Computed values

Within vdW-DF-C09, Li2O (space group P42/mnm) (-0.75% uniaxial strain along [100]) is found to have an energy difference ΔE with respect to the unstrained lattice of 0.054 meV/atom and a uniaxial stress (+ tensile, − compressive) of 0.093 GPa.

Within r²SCAN, hexagonal Li6SbAs (space group P-6m2) (superlattice period 1 + 1) is found to have an average volume per atom of 18 Å³ per atom.

V6Sn2O (space group P-3m1) was studied in HSE06 (remark: doubtful: it includes the strain energy of another functional's geometry), where its formation energy from the elements equals -0.6 eV/atom.

Within PBEsol, Mg2Y6Ga3Si (space group I4mm) is found to have an electronic DOS in a window of about ±0.4 eV centered on the Fermi energy of 0.672 states/eV per atom, a VRH shear modulus G of 28.68 GPa, a Young's modulus E in the Hill approximation of 74.31 GPa, a max. Γ phonon freq. (computed cell) of 235.8 cm^-1, a mixing energy relative to MgY3Ga2 and MgY3Si2 in the P4/mmm structure of -2.469 meV/atom and a Hill-averaged Poisson ratio of 0.295.

Within HISS+SOC, monoclinic Au4AgIn (space group C2/m) is found to have an average volume per atom of 18 Å³ per atom.

Within HSE06, tetragonal Y4AgGa (space group P4/mmm) (remark: doubtful: it includes the strain energy of another functional's geometry) is found to have a formation energy from the elements of -0.3 eV/atom.

rhombohedral Cd4S2SeTe (space group R3m) was studied in r2SCAN0+SOC, where its average volume per atom equals 28 Å³ per atom.

Within PET-OMAD-S (machine-learned potential), tetragonal BiNbO4 (space group I41/amd) is found to have a C44 of 23.42 GPa, a Hill-averaged Poisson ratio of 0.374, a polycrystalline longitudinal sound velocity of 4.957 km/s, a v_t (polycrystal) of 2.221 km/s and a Debye temperature from elastic constants of 299.0 K.